Calculated properties

## amorphous 49Al₂O₃–36La₂O₃–15Y₂O₃ (mol%)
r²SCAN with HSE06's shift results
remark: a learned potential made the glass
calculated optical band gap (Tauc): 5.71 eV
refractive index n at λ = 633 nm: 1.873

## a-Zr₀.₈₅Hf₀.₁₅O₁.₁₅N₀.₅₆₇
DFT (r2SCAN) results
remark: a learned potential made the glass
static dielectric constant: 27.0

## amorphous 53.8Ta₂O₅–46.2TeO₂ (mol%)
r²SCAN with HSE06's shift results
remark: a learned potential made the glass
calculated optical band gap (Tauc): 4.26 eV
refractive index n at λ = 633 nm: 2.115

## a-Hf₀.₉₁La₀.₀₉O₀.₈₂N₀.₇₅₇
r²SCAN+rVV10 results
remark: a learned potential made the glass
mass per unit volume: 9.769 g/cm3
tensile modulus: 158 GPa
average cation coordination: 6.06
average nearest-neighbor bond length: 2.180 angstrom
formation energy: -2.74 eV per atom

## amorphous Hf58Zr23La19 oxide
DFT (r2SCAN) results
remark: a learned potential made the glass
static dielectric constant: 21.5

## a-Ge₂₄Sb₁₈Te₅₈
DFT (r2SCAN) results
remark: a learned potential made the glass
static dielectric constant: 36.4

## a-As₄₂Ge₁₁Se₄₇
a learned potential results
density (d): 4.248 g/cm3
number density of atoms: 33.41 atoms/nm³
mean coordination number (MCN): 2.654

## amorphous Ga39In34Sn27 oxide
r²SCAN with HSE06's shift results
remark: a learned potential made the glass
refractive index n at λ = 633 nm: 2.038

## a-Al₀.₄₄Hf₀.₂₄Si₀.₂₁Zr₀.₁₁O₁.₀₈₃N₀.₄₆₄
r²SCAN with HSE06's shift results
remark: a learned potential made the glass
calculated optical band gap (Tauc): 4.22 eV
refractive index n at λ = 633 nm: 2.009

## a-Si₀.₉₂Al₀.₀₈O₀.₈₆N₀.₇₃₃
DFT (r2SCAN) results
remark: a learned potential made the glass
static dielectric constant: 6.39

## amorphous 52.7In₂O₃–32.1SnO₂–15.3GeO₂ (mol%)
r²SCAN with HSE06's shift results
remark: a learned potential made the glass
refractive index n at λ = 633 nm: 2.074

## amorphous 84.4HfO₂–10.4Nb₂O₅–5.2Al₂O₃ (mol%)
r²SCAN+rVV10 results
remark: a learned potential made the glass
mass per unit volume: 8.160 g/cm3
tensile modulus: 138 GPa
average cation coordination: 6.24
average nearest-neighbor bond length: 2.068 angstrom
formation energy: -3.51 eV per atom